First-principles data

We ran PBEsol on the (100) facet of CdGeNa2O4 (space group I-4) (7.7 Å slab) and found that its γ_surf is 0.94 J/m^2. We ran optPBE-vdW on a neutral S vacancy (site 5 of 6) in Cd5S6Te2Zn3 (space group R3m) (48-atom supercell) and found that its total magnetic moment per cell is 0.005 μ_B and its highest spin moment of any atom is 0.001 μ_B. When Sc4P2SbAsO16 (space group Immm) is calculated with r2SCAN, the atomic volume is 10.4 Å^3/atom. When the (100) facet of CGeSi2 (space group Fmm2) (7.0 Å slab) is calculated with PBEsol, the electron affinity χ is 4.29 eV. When Hf incorporated on the Ta sublattice in TaTiW (space group P3m1) (1/9 substitution) is calculated with PBEsol, the substitutional energy is 0.44 eV. When a neutral Al vacancy in AlN4Sc2Y (space group R-3m) (32-atom host supercell, chemical potentials taken from the elemental phases) is calculated with MACE-MPA-0 (machine-learned potential), the formation energy is 6.32 eV. When Cd2P4SiSn (space group I-4) is calculated with r2SCAN+SOC, the computed min. direct gap is 1.584 eV. We ran rVV10 on LaY3Zn3Ga (space group R3m) (remark: doubtful: it includes the strain energy of another functional's geometry) and found that its enthalpy of mixing ΔH_mix from the R-3m end members La4Zn3Ga and Y4Zn3Ga is 19.43 meV atom⁻¹. We ran HISS on the (001) facet of Cs2F7Pa (space group C2/c) (13.9 Å slab) and found that its ionization energy is 10.15 eV. When a neutral Te-on-S antisite in GeIn2STe2 (space group P3m1) (24-atom host supercell, chemical potentials taken from the elemental phases) is calculated with PBEsol, the formation energy is 0.42 eV. When CoIr3 (space group Pm-3m) is calculated with rMGGAC, the computed E_gap is 0.00 eV. When In2ScSe4 (space group R-3m) is calculated with rev-vdW-DF2, the E_f is -0.86 eV per atom.